Within PBEsol, Ga5AlN6 [Cmmm] (remark: without LO-TO splitting) is found to have a highest zone-center phonon frequency of 626 cm-1.
Within MS1, AlAuTe2 [I-42d, tetragonal] is found to have a formation energy of -0.36 eV/atom.
PtV5 [Cmmm, orthorhombic] was studied in PBEsol+SOC, where its density of states within about 0.2 eV of the Fermi level equals 0.852 states/eV per atom.
Co3PdGeSi3 [R3, rhombohedral] was studied in r²SCAN, where its density of states within about 0.2 eV of the Fermi level equals 0.423 states/eV per atom.
Within MACE-MPA-0 (machine-learned potential), V8N [Fm-3m, cubic] (remark: doubtful: the cell is unstable against strain in DFT) is found to have an elastic constant C11 of 19.62 GPa, an elastic constant C12 of 198.1 GPa and an elastic constant C44 of 4.39 GPa.
Al4InSb5 [Imm2, orthorhombic] (+1.5% biaxial strain in the (001) plane) was studied in r²SCAN, where its lattice constant a equals 4.486 Å, its lattice constant b equals 22.43 Å, its lattice constant c equals 6.154 Å, its density equals 4.460 g/cm³, its mean distance to the nearest neighbour equals 2.699 Å and its shortest distance from In to its first shell of neighbours equals 2.812 Å.
AgPd6Pt [Fm-3m, cubic] was studied in HSE06, where its calculated band gap equals 0.00 eV.
AlZr5 [Cmmm, orthorhombic] was studied in PBEsol, where its bulk modulus equals 102 GPa.